Simulation summary

[HISS] alpha-Al2O3 (R-3c), Sb on Al's site, net spin 0 μB at charge +2 and 1 μB at charge +1 (remark: one charge is never the lowest (negative U); this method missed its lab check): (2+/1+) charge transition level above the VBM = 5.22 eV, (2+/1+) charge transition level below the CBM = 4.22 eV
[r²SCAN+rVV10] initially bare AlN(10-10), after adsorbing 8.6 Cl per nm², removal of one surface atom as AlCl3(g), 0.93 nm² cell (remark: not checked against measurements; a rebuilt layer, which a real surface needn't reach; an upper bound): energy cost of removal at the easiest site found, with any ligands abstracted from the surface = 1.37 eV